MnCo3 (space group R-3m, no. 166), (0001)-oriented surface, slab thickness = 3.9 Å by PBEsol+DMFT -> maximum dynamically screened moment of a d shell in the paramagnetic state 3.679 μ_B, highest instantaneous on-site magnetic moment of the d electrons 3.806 μ_B
PdNiTe (space group Pnma, no. 62) by PBEsol+DMFT -> maximum dynamically screened moment of a d shell in the paramagnetic state 0.081 μ_B, highest instantaneous on-site magnetic moment of the d electrons 0.962 μ_B, effective mass enhancement 1.286
Ca4Ir (space group Pm-3m, no. 221), substitutional Co on the Ir site, substituted fraction x = 1/8 by PBEsol+DMFT -> maximum dynamically screened moment of a d shell in the paramagnetic state 0.556 μ_B, highest instantaneous on-site magnetic moment of the d electrons 1.263 μ_B
TaMnB4 (space group P6/mmm, no. 191) by PBEsol+DMFT -> maximum dynamically screened moment of a d shell in the paramagnetic state 2.067 μ_B, highest instantaneous on-site magnetic moment of the d electrons 2.660 μ_B
Pd5BiAs (space group P4/mmm, no. 123), neutral As-on-Bi antisite, calculated in a cell of 28 atoms by PBEsol+DMFT -> maximum dynamically screened moment of a d shell in the paramagnetic state 0.032 μ_B, highest instantaneous on-site magnetic moment of the d electrons 0.727 μ_B
Cu7BiO12 (space group Im-3, no. 204), neutral Bi-on-Cu antisite (6-fold site), calculated in a cell of 40 atoms by PBEsol+DMFT -> maximum dynamically screened moment of a d shell in the paramagnetic state 0.271 μ_B, highest instantaneous on-site magnetic moment of the d electrons 0.999 μ_B
Y2RuNi3P4 (space group P-4m2, no. 115), substitutional S on the P site (site 2 of 3), substituted fraction x = 1/16 by PBEsol+DMFT -> maximum dynamically screened moment of a d shell in the paramagnetic state 0.150 μ_B, highest instantaneous on-site magnetic moment of the d electrons 1.466 μ_B
Ti3In2, thin (10-11)-oriented layer, film thickness ~8 Å, {411}-oriented with respect to the parent cubic axes, Cd in place of the outermost In by PBEsol+DMFT -> maximum dynamically screened moment of a d shell in the paramagnetic state 0.768 μ_B, highest instantaneous on-site magnetic moment of the d electrons 1.849 μ_B, effective mass enhancement 1.521
TaNi8 (space group I4/mmm, no. 139) by PBEsol+DMFT -> maximum dynamically screened moment of a d shell in the paramagnetic state 0.169 μ_B, highest instantaneous on-site magnetic moment of the d electrons 1.032 μ_B
SrPdAuSi2 (space group I-4m2, no. 119), substitutional Ga on the Si site, substituted fraction x = 1/10 by PBEsol+DMFT -> maximum dynamically screened moment of a d shell in the paramagnetic state 0.016 μ_B, highest instantaneous on-site magnetic moment of the d electrons 0.680 μ_B
RbScFeCl6 (space group P312) by PBEsol+DMFT -> maximum dynamically screened moment of a d shell in the paramagnetic state 3.873 μ_B, highest instantaneous on-site magnetic moment of the d electrons 3.890 μ_B
Ba2MnB2O6 (space group C2/m, no. 12) by PBEsol+DMFT (remark: not the ground state) -> maximum dynamically screened moment of a d shell in the paramagnetic state 4.860 μ_B, highest instantaneous on-site magnetic moment of the d electrons 4.874 μ_B